DFT results

* Ta$_{4}$Mo$_{3}$ (C2/m, no. 12): MACE-MPA-0 (machine-learned potential) G$_{H}$ 85.66 GPa, Hill-averaged Young's modulus 232.2 GPa, Poisson's ratio ν$_{H}$ in the Hill approximation 0.356, longitudinal sound velocity v$_{l}$ (polycrystalline) 5.202 km/s, isotropic aggregate V$_{S}$ 2.463 km/s, Debye temperature Θ$_{D}$ from the average sound velocity 320.9 K